A primary C recoil in carborundum (P6$_3$mc) (4H polytype, PKA on one of the inequivalent sites with 4 Si nearest neighbors, 192-atom supercell at 0 K, recoil along [0.59 -1 0.41 -0.04], 34° from the direction to a bonded neighbor, impact parameter 0.4 Å with the C atom 3.0 Å ahead, single trajectory at a PKA energy of 29.7 eV) was studied in r²SCAN molecular dynamics, where its kinetic energy of the primary knock-on atom at 272.57 fs equals 0.25 eV.